First-principles data

Task: estimate the r2SCAN+rVV10 result for La4IrAsSe2 in P2/m.
Answer: mean interband ε2 from 800 to 2500 nm 6.5

Q: What does r²SCAN give for TiNb5C6 in C2/m?
A: The mean interband ε2 from 800 to 2500 nm is 14.